First-principles data

1. KSrBe2(BO3)2F (space group #176): r2SCAN VB1–VB2 splitting 0.00 eV
2. cesium barium cadmium oxide Cs2BaCd2O4 (space group #12): r2SCAN VB1–VB2 splitting 0.02 eV